DFT results

With DFT (r2SCAN), we obtain for Ni<sub>2</sub>CdIn (Fm-3m, No. 225) a D<sub>calc</sub> of 9.63 g/cm3, a cohesive energy (E<sub>coh</sub>) of 3.24 eV per atom and a density of states at the Fermi level of 0.53 per eV per atom.
With r2SCAN+rVV10, we obtain for KBiHf<sub>2</sub>O<sub>6</sub> (R3, No. 146) a D<sub>calc</sub> of 8.39 g/cm3, a formation energy with respect to competing phases of -2 meV per atom and a cohesive energy (E<sub>coh</sub>) of 6.33 eV per atom.
Calculations on LaIr<sub>2</sub>B<sub>2</sub>C (I4/mmm, No. 139) with DFT (r2SCAN) yield a D<sub>calc</sub> of 11.74 g/cm3, a formation energy with respect to competing phases of 68 meV per atom, a cohesive energy (E<sub>coh</sub>) of 7.00 eV per atom and a density of states at the Fermi level of 0.37 per eV per atom.
Calculations on YCr<sub>3</sub>Ti<sub>4</sub>O<sub>12</sub> (Im-3, No. 204) with r2SCAN+U yield a D<sub>calc</sub> of 4.96 g/cm3 and a density of states at the Fermi level of 0.153 per eV per atom.
With r2SCAN+rVV10, we obtain for AgSbI4 (Imma) a D<sub>calc</sub> of 5.52 g/cm3 and a cohesive energy (E<sub>coh</sub>) of 2.28 eV per atom.
Calculations on Na<sub>2</sub>Ca<sub>2</sub>ThO<sub>5</sub> (C2/m, No. 12) with DFT (r2SCAN) yield a D<sub>calc</sub> of 5.03 g/cm3, a formation energy with respect to competing phases of 24 meV per atom and a cohesive energy (E<sub>coh</sub>) of 5.61 eV per atom.
With DFT (r2SCAN), we obtain for Li<sub>3</sub>SrTaO<sub>5</sub> (P-1, No. 2) a D<sub>calc</sub> of 5.05 g/cm3 and a cohesive energy (E<sub>coh</sub>) of 5.59 eV per atom.
With r2SCAN+U, we obtain for LiFeF<sub>4</sub> (P2/c, No. 13) a D<sub>calc</sub> of 3.60 g/cm3 and a formation energy with respect to competing phases of 6 meV per atom.